DFT results

Within PET-OMat-S+D3(BJ) (machine-learned potential), Ga₆Te₃SeS₂ [Cm] is found to have a bulk modulus K of 23 GPa. A (100) slab of TaNb₂Al₉ [C2/m] (film thickness 8.6 Å) was studied in DFT (PBEsol), where its WF equals 4.19 eV. Cl replacing O (1-fold site) in BaH₅O₃Br [P4/nmm] (site fraction 1/12) was studied in HSE06+D3(BJ), where its calculated widest DOS gap near the Fermi level EF equals 5.317 eV and its calculated electronic gap between occupied and empty levels equals 0.000 eV. Hf replacing Sn in AgCuZnSnSe₄ [I4̄] (site fraction 1/4) was studied in DFT (PBEsol), where its substitution energy E_sub equals -1.81 eV.